ordered PtS0.5Se1.5 (space group P3m1), neutral Se antisite on the S site (SeS), supercell size: 24 atoms by optB88-vdW -> electronic DOS in a window of about ±0.4 eV centered on the Fermi energy 0.235 states/eV per atom
NbSn2S6 (space group P-3m1), In substituting for Sn, 12.5% In by vdW-DF-cx -> electronic DOS in a window of about ±0.4 eV centered on the Fermi energy 0.343 states/eV per atom